Computed values

According to r2SCAN ΔSCF on r2SCAN+rVV10 geometries, a surface Ti atom (bonded to 5 N, and to C of the adsorbate; 0.1 Å below the adsorbate-free surface's top heavy atom) beside intact adsorbed AlMe2Cl on pristine TiN (100) facet (coverage 0.86 per nm²) (remark: its lab check passed, but had no case like this) has a ΔBE(Ti 2p3/2) vs. the substrate peak of 0.05 eV, a Ti 2p3/2 initial-state shift vs. the substrate line of 0.14 eV and a final-state component of the Ti 2p3/2 CLS (referenced to the substrate line) of -0.09 eV.

At the RPBE ΔSCF on r2SCAN+rVV10 geometries level, a surface Ti atom (bonded to 7 Si, and to N of the adsorbate; level with the adsorbate-free surface's top heavy atom) beside intact adsorbed N2O on clean (001)-oriented C54 TiSi2 surface (coverage 0.64 per nm²) (remark: its lab check passed, but had no case like this; the thin slab distorts; the surface is metastable, as it has a lower form; at best metastable, as a reacted form is lower) shows a ΔBE(Ti 2p3/2) vs. the substrate peak of 0.50 eV.

According to HSE06 ΔSCF on r2SCAN+rVV10 geometries, a Ti atom (in C9H21O6Ti; bonded to 3 O, and to 2 O of the surface) of the adsorbed product of the step O-Ti(OiPr)3* + O3 → O-Ti(OiPr)2(OCMe2-OOOH)* (earlier: Ti(OiPr)4 binds at O-H and loses OiPr as iPrOH) on hydroxylated anatase TiO2(001), with 4.7 terminal OH per nm² (coverage 0.78 per nm²) (remark: its lab check passed, but had no case like this; the real surface's full reconstruction is left out; the product may have lower forms; less sure for a transition metal in a compound) has a ΔBE(Ti 2p3/2) vs. the substrate peak of -0.96 eV.